Formula & Space group & System & Method & Remark & Result \\
\hline
beta-Ga2O3 & C2/m & S on O's site next to S on O's site, charge +1, spin 1/2, on the O site with 3 Ga at a mean 1.91 Å and the O site with 3 Ga at a mean 1.91 Å, about Ci symmetry & DD-PBE0 on HSE06 geometries & this charge is never the stable one & spin population summed over all Ga atoms 0.10 electrons; spin population summed over all O atoms 0.15 electrons; spin population summed over all S atoms 0.74 electrons \\
alpha-gallium nitride & - & Sc-vacancy pair (Sc_Ga–Va_Ga), 0 charge state, S = 3/2, symmetry close to Cs & DD-PBE0 on HSE06 geometries & - & spin population summed over all Ga atoms -0.03 electrons; spin population summed over all N atoms 3.03 electrons; spin population summed over all Sc atoms 0.00 electrons \\